Computed values

Within r2SCAN ΔSCF on r2SCAN+rVV10 geometries, a Cl atom (bonded to Cu of the surface) of reacted Si(nPr)Cl3 (split into C3H7Cl2Si (on Cu and O) and Cl (on Cu)) on clean Cu₂O(111) slab (adsorbate coverage of 0.81 per nm²) (remark: its lab check passed, but had no case like this; another termination may be more stable; the surface is metastable, as it has a lower form; includes a rearrangement of the slab; other products may be lower) is found to have a core-level Cl 2p3/2 binding energy (from the vacuum level of the adsorbate-free surface, calibrated to one measured line) of 203.13 eV.